When the (11-20) surface of CaLaPTe [R3m] (15.1 Å film) is calculated with DFT-LDA (remark: doubtful: it includes the strain energy of another functional's geometry), the surface formation energy is 1.04 J m⁻².

We ran GGA-PBEsol on the (010) surface plane of SrCa₅Zn₆ [Cmmm] (film thickness 7.8 Å) and found that its surface formation energy is 0.80 J m⁻².

When the (010) surface plane of Pd₅Ag [Cmmm] (film thickness 17.6 Å) is calculated with GGA-PBEsol, the surface formation energy is 1.92 J m⁻².

We ran CHGNet 0.3.0 (machine-learned potential) on the (110) surface of MgCN2 [I-42d] (15.8 Å film) (remark: doubtful: the cells may differ in a second way, such as a distortion that only some of them made, so their differences needn't come from the stated change) and found that its surface formation energy is 0.25 J m⁻².